Computed values

With DFT-PBEsol, we obtain for In4Te3 (R-3m) (on the lattice of Bi4Te3) a DOS within ~0.2 eV of E_F of 0.486 states/eV per atom.

Calculations on Nb₃W₂Al (P4/mmm) (at the lattice parameters of V₃W₂Al) with HISS yield a DOS within ~0.2 eV of E_F of 0.341 states/eV per atom.

With DFT-r2SCAN, we obtain for MoRu₃Cu₂ (P4/mmm) (at the lattice parameters of MoPt₃Cu₂) a DOS within ~0.2 eV of E_F of 1.428 states/eV per atom, a ħω_p (directional average) of 5.892 eV, a ħω_p,ab of 6.579 eV, a c-axis Drude plasma frequency of 4.193 eV, an orientation-averaged ρλ product of 5.786 10⁻¹⁶ Ω m² and a resistivity–mean free path product in the basal plane of 4.716 10⁻¹⁶ Ω m².

Calculations on Au₂In₃Sb (R3m) with TPSS yield a DOS within ~0.2 eV of E_F of 0.380 states/eV per atom.

With DFT-PBEsol, we obtain for ZrTaSi (P-62m) a DOS within ~0.2 eV of E_F of 0.933 states/eV per atom.

With DFT-PBEsol, we obtain for CdB (R-3m) a DOS within ~0.2 eV of E_F of 0.272 states/eV per atom, a ⟨v_F⟩ of 9.277 10⁵ m/s, a ħω_p (directional average) of 8.238 eV, a ħω_p,ab of 8.508 eV, a c-axis Drude plasma frequency of 7.670 eV and an orientation-averaged ρλ product of 9.056 10⁻¹⁶ Ω m².

Calculations on CuSiSO₂ (Pmc2₁) (external pressure of 4 GPa) with DFT (LDA) yield a DOS within ~0.2 eV of E_F of 0.437 states/eV per atom and a largest local spin magnetic moment μ_spin of 0.000 μB.

With PBEsol+D3(BJ), we obtain for InSb₃P₂As₂ (Cm) a DOS within ~0.2 eV of E_F of 0.295 states/eV per atom.